{"compound": "SrZnAl3", "space_group": "I4mm", "method": "anisotropic Eliashberg theory in r2SCAN", "superconducting temperature by anisotropic Eliashberg theory in r2SCAN [K]": 0.0}
{"compound": "fluorite-type niobium dihydride", "method": "anisotropic Eliashberg theory in r2SCAN", "superconducting temperature by anisotropic Eliashberg theory in r2SCAN [K]": 1.4}